a-InGaZnO4 (cooling rate 270 K/ps), Ga atom (with a share of the trapped electrons; neighbours O at 1.81, 1.84, 1.84 and 1.93 Å; nearest metal In at 3.00 Å; 2.29 Å from the defect) at an O vacancy (charge 0; the missing O was bonded to 1 In, 1 Ga and 2 Zn; nearest metals In at 1.6 Å, Zn at 1.8 Å, Ga at 2.3 Å, Zn at 2.8 Å and Ga at 3.4 Å) by r2SCAN meta-GGA (remark: a learned potential made the glass) => Δns in the atomic sphere relative to the same atom without the defect 0.05